Simulation summary

| Formula | Symmetry | System | experiment | Functional | Calculated E_gap [eV] |
|---|---|---|---|---|---|
| Cs2HfBr5I | I4mm | -1% biaxial strain in the (110) plane | - | HSE | 3.82 |
| VMo2S4 | C2/m | - | - | SCAN | 0.00 |
| Ni3P-type Ta3Ge | - | +3% biaxial strain in the (001) plane, other dimensions held | unstrained Ta3Ge (A15 (Cr3Si type), Pm-3n): band gap 0 eV (a metal, no gap) | BEEF-vdW | 0.00 |
| Cr3Te4 | R-3 | - | - | HSE | 0.00 |